1. tetragonal MgSnSe₂ (P4/mmm), at the lattice parameters of MgPbSe₂: HSE density of states within about 0.2 eV of the Fermi level 0.033 states/eV per atom
2. Fe3Co3Ni2 (P4mm): r²SCAN density of states within about 0.2 eV of the Fermi level 0.560 states/eV per atom, spin polarisation near the Fermi level -51.41 %, largest spin moment on one atom 3.158 μB
3. hexagonal Pt₂Al₃ (P6₃/mmc), 9 GPa: LAK density of states within about 0.2 eV of the Fermi level 0.369 states/eV per atom
4. rhombohedral Al₅N₃PAs (R3m): rMS-RPBEl density of states within about 0.2 eV of the Fermi level 0.109 states/eV per atom
5. rhombohedral Si₅CSn₄ (R3m), biaxially strained by -0.5% in the (11-20) plane: GGA-PBEsol density of states within about 0.2 eV of the Fermi level 0.098 states/eV per atom, energy relative to the unstrained cell 0.574 meV/atom, mean in-plane stress, positive in tension -0.752 GPa
6. tetragonal Pt₅Ag (P4/mmm): r²SCAN density of states within about 0.2 eV of the Fermi level 1.340 states/eV per atom
7. tetragonal CaSc₂Pt₃ (P4/mmm), uniaxial [001] strain of +3%: r²SCAN density of states within about 0.2 eV of the Fermi level 0.506 states/eV per atom, energy relative to the unstrained cell 4.622 meV/atom, uniaxial stress, positive in tension 2.994 GPa
8. alpha-MoB₂ (P6/mmm): DFT-LDA density of states within about 0.2 eV of the Fermi level 0.472 states/eV per atom, mean Fermi velocity 6.683 10⁵ m/s
9. orthorhombic PtIrCu₂Al₂ (Fmm2): DFT-LDA density of states within about 0.2 eV of the Fermi level 0.489 states/eV per atom
10. rhombohedral AgMnSe₂ (R3m): DFT-LDA (remark: doubtful: it relaxed to a cell whose proportions differ from the given one's by over 8%) density of states within about 0.2 eV of the Fermi level 0.522 states/eV per atom, mean Fermi velocity 2.722 10⁵ m/s, spin polarisation near the Fermi level -37.41 %, largest spin moment on one atom 2.119 μB, magnetocrystalline anisotropy (positive for an easy axis) -0.191 meV/atom, magnetocrystalline anisotropy per volume (positive for an easy axis) -1.686 MJ/m³
11. tetragonal Sr₂Rh₂GeSi (P4mm), biaxially strained by -3% in the (001) plane: HSE density of states within about 0.2 eV of the Fermi level 0.396 states/eV per atom
12. tetragonal NiCuAl₂ (P4/mmm), biaxially strained by +1% in the (001) plane: WC density of states within about 0.2 eV of the Fermi level 0.241 states/eV per atom, mean Fermi velocity 9.004 10⁵ m/s